Computed values

compound; symmetry; functional; electronic density of states near the Fermi level (within about 0.4 eV) [states/eV per atom]
orthorhombic Ag-Al compound Ag2Al; #69; r2SCAN meta-GGA; 0.223